| Formula | Space group | Case | Method | Remark | Result |
|---|---|---|---|---|---|
| gas-phase ion-pair formation e⁻ + SiCl(OMe)3 → Si(OMe)3⁺ + Cl⁻ + e⁻ | - | - | PBE0-D3(BJ)//ωB97X-D3(BJ) | not checked against measurements | thermodynamic threshold (T = 0 K) 7.70 eV |
| V_O + 2H near the interface of a-Al₂O₃ on bixbyite In₂O₃(001) | - | at a depth of 5.2 Å in amorphous Al₂O₃ from interface 1 | HISS | one site in one model; the defect moves or rebonds away from this site; not checked against measurements | binding energy (positive if bound) relative to 2 free H atoms (Fermi level at the CBM of bixbyite In2O3) 5.71 eV |
| amorphous Si₃N₄ with NH₂ and NH surface densities of 4.3 and 4.3 nm⁻², respectively | - | Cl atom (bonded to Al; one of 3 alike) of intact adsorbed AlCl3, θ = 0.86 nm⁻² | PBEsol ΔSCF on r2SCAN+rVV10 geometries | its lab check passed, but had no case like this; one small patch, and a learned potential made the glass; the surface is metastable, as it has a lower form | Cl 2p3/2 BE (vs. E_vac of the adsorbate-free surface, one-point calibration to experiment) 203.03 eV |
| bare Mo(110) surface | - | reaction C6H6N* + H2O → aniline + OH* at a full inhibitor layer of aniline (bound by aniline → C6H6N* + ½ H2; 2.6 per nm²), lateral cell area 1.54 nm², under 10 Pa of gas | transition-state theory on r2SCAN+rVV10 | this method missed its lab check on layers' densities and losses | log10(k_des/s⁻¹) of the gaseous product at 250 °C 4.8; log10 of the probability of reaction per gas-surface collision at 250 °C -17.7 |
| Ag | - | defect pair of Ru at a substitutional site and a single vacancy, in the lowest-energy configuration along its migration path | RPBE | - | m_loc (solute) 0.0 μ_B; defect-induced change in total magnetic moment 0.0 μ_B |
| dissociative electron attachment to gas-phase VOCl yielding Cl⁻ and VO | - | - | PBE0-D3(BJ)//ωB97X-D3(BJ) | not checked against measurements | thermodynamic threshold (T = 0 K) 0.77 eV |
| AlN | - | defect pair of O substituting for N and O substituting for N, charge state -2 | DFT (r2SCAN) | such values missed their lab check | initial-state shift in N 1s core-electron binding energy (ΔCEBE) from its perfect-crystal value, for a single atom 4.4 Å from the defect center -1.16 eV; initial-state shift in N 1s core-electron binding energy (ΔCEBE) from its perfect-crystal value, for a single atom 4.5 Å from the defect center -1.10 eV; initial-state shift in N 1s core-electron binding energy (ΔCEBE) from its perfect-crystal value, for a single atom 4.6 Å from the defect center -0.87 eV |
| an isolated pair of neutral Cl and Hg atoms | - | lowest electronic state found, spin-unrestricted | scalar-relativistic r2SCAN | - | S² expectation value at an internuclear distance of 0.7 Å 0.75; S² expectation value at an internuclear distance of 0.8 Å 0.75; S² expectation value at an internuclear distance of 0.9 Å 0.75; S² expectation value at an internuclear distance of 1 Å 0.76; S² expectation value at an internuclear distance of 1.1 Å 0.76; S² expectation value at an internuclear distance of 1.2 Å 0.76 |
| interstitial F in a non-crystalline In-Ga-Zn mixed oxide (In:Ga:Zn = 4:1:1 by moles of metal) | - | fluoride when the charge is -1, F bridging In, In and Zn at 2.16, 2.27 and 2.41 Å respectively, Fermi level at the CB minimum, μ_F taken from ½F₂ | hybrid DFT (HSE06) | a learned potential made the glass; not checked against measurements; one site in one model | formation energy in charge state -1 -3.14 eV |
| ZnEt2 adsorbed on a free monolayer of MoS2 | - | molecular adsorption, coverage 0.72 nm⁻² | r2SCAN+rVV10 | - | shortest adsorbate-surface Zn(ads)···S(surf) contact (non-bonded) 3.56 Å |
| AlH(CH₃)₂* + Ti(CH₃)Cl₃* ⟶ AlH(CH₃)₂Cl* + Ti(CH₃)Cl₂* step at the Al-terminated γ-TiAl (110) slab | - | - | optB88-vdW//rev-vdW-DF2 | this method puts whole depositions too far uphill; a bond is so stretched that an adsorbate may be little more than its pieces | ΔrE for separately adsorbed species 0.37 eV |
| missing O atom near the interface of a GeO₂ film on Ge(001) | - | 0.6 Å into the amorphous GeO2 from interface 1, total charge 0, reaction: Ge-Ge + HF → Ge-F + H-Ge | hybrid DFT (HSE06) | one path at one site in one model; the bonds that change differ from those named; may include a change elsewhere in the stack; the products have a lower arrangement; not checked against measurements | EFS − E(site⁰) − E(HF, gas) -0.89 eV |
| 4H-SiC | - | interstitial Co atom, in the lowest-energy configuration along its migration path | hybrid DFT (HSE06) | the supercell may bias an open shell's anisotropy; not checked against measurements | minimum eigenvalue of the elastic dipole tensor P(q = +1), electron chemical potential at the VBM (positive for a defect that expands the host) 5.4 eV; intermediate principal component of the defect elastic dipole in charge state +1, Fermi energy at the valence-band maximum, positive for a defect that expands the host 14.6 eV; maximum principal elastic dipole, charge +1, EF − E_VBM = 0 (positive for expansion) 14.6 eV |
| amorphous SiO₂ surface bearing 4.1 OH groups per nm² | - | reaction [C4H7O2]* + HfCp(NMe2)3 → NMe2* + [C4H7O2]Hf(C5H5)(NMe2)2 (HfCp(NMe2)3 = (cyclopentadienyl)tris(dimethylamido)hafnium) at a full inhibitor layer of butanoic acid (bound by nPrCOOH + OH* → C4H7O2* + H2O; 3.4 per nm²), less one molecule per cell,, A = 1.45 nm² per cell | rev-vdW-DF2//r2SCAN+rVV10 | not checked against measurements; a higher saddle may lie on the way; an unconfirmed saddle; one patch of a glass that a learned potential made; the slab has a lower form | TS energy relative to separated reactants 0.70 eV; barrier height measured from the adsorbed state 1.80 eV |
| Hf₀.₅Zr₀.₅O₂ (polar orthorhombic Pca2₁) doped with Gd on 6.25% of the cation sublattice and charge-balanced by vacancies on 1.56% of O sites | - | ε_biax = +2%, (001) film, one Hf₁₅Zr₁₅Gd₂O₆₃ SQS, monodomain, axes: 1 long, 3 along P (P = 0 in fluorite) | DFT (r2SCAN) | not checked against measurements | d33,eff of a clamped film along the film normal -6.03 pm/V |
| α-Al₂O₃ | R-3c, #167 | Sr substituting for Al, Δμi = 0 for all elements, relative to the elemental phases | rev-vdW-DF2 with HSE06 band edges | not converged with the cell's size; not checked against measurements | formation energy for EF in the middle of the band gap 4.61 eV; defect charge state q (EF at midgap) -1 e |
| underdense amorphous InGaZnO₄ of density 5.24 g/cm³ | - | In atom (bonded to 5 O; to 6 O without the defect; 3.16 Å from the defect) at interstitial H (charge +1; as a hydroxyl; nearest metals Ga at 2.4 Å, Zn at 2.5 Å, In at 2.9 Å, Zn at 2.9 Å and Zn at 3.0 Å) | LAK on r2SCAN geometries | such values missed their lab check, which had only other elements; a learned potential made the glass; includes a lasting rearrangement of the glass | ¹¹⁵In quadrupole coupling C_Q (eQV_zz/h) 147 MHz |
| C₂H₂(ads) on CH-precovered Ir(111) with a CH areal density of 7.8 × 10^14 cm⁻² | - | in-plane cell area 1.03 nm² | rev-vdW-DF2 | - | sum of net atomic Bader charges over the adsorbate -0.29 e; ΔΦ (after minus before adsorption) -0.29 eV; upper end of the adsorbate's harmonic vibrational spectrum 3046 cm⁻¹ |
| aqueous-phase Si–C bond cleavage by H2O in SiF₃-CH(SiH₃)₂ (SiC or SiCO cluster model) | - | 3 further explicit waters, in pure water, a second alternative to the lowest path found, associative path | r2SCAN-D4/SMD//B3LYP-D4 | this method missed its lab check | Gibbs free energy barrier at 25 °C (largest rise from the reactants or any preceding minimum) 144.9 kJ/mol |
| K atom inserted into amorphous Al₂O₃ | - | EF = E_CBM − Eg/2 | HSE06 on r2SCAN geometries | not checked against measurements; a learned potential made the glass | most stable charge state 1 e |
| CI⁺ formation from gas-phase CFI (e⁻ + CFI → CI⁺ + F + 2e⁻) | - | - | B2GP-PLYP-D3(BJ)//ωB97X-D3(BJ) | this method's mean absolute error is over its lab check's limit | thermodynamic threshold (T = 0 K) 13.30 eV |
| gas-phase dissociative ionization e⁻ + SiMe(SH) → SiMe + SH⁺ + 2 e⁻ | - | - | r2SCAN-D4//ωB97X-D3(BJ) | not checked against measurements | thermodynamic threshold (T = 0 K) 14.12 eV |
| gas-phase dissociative ionization e⁻ + SeH(OiPr) → SeH + OiPr⁺ (rearranged) + 2 e⁻ | - | - | PBE0-D3(BJ)//ωB97X-D3(BJ) | not checked against measurements | thermodynamic threshold (T = 0 K) 7.75 eV |
| bare Pt(111) | - | ordered monolayer of the thiol C4H10S (R-SH → RS* + ½ H2, R = butyl), 4.28 molecules per nm², 2 per cell | BEEF-vdW on rev-vdW-DF2 geometries | not checked against measurements | ΔE_rxn per molecule (vs uncoated surface + gas, negative if favourable) -1.25 eV; bare-surface work function Φ0 5.92 eV |